First-principles data

[DFT-PBEsol] Mn₂CoAl₂B₂ [Cmmm], (100) surface plane, 5.7-Å-thick slab (remark: doubtful: the cells may differ in a second way, such as a distortion that only some of them made, so their differences needn't come from the stated change): work function = 4.14 eV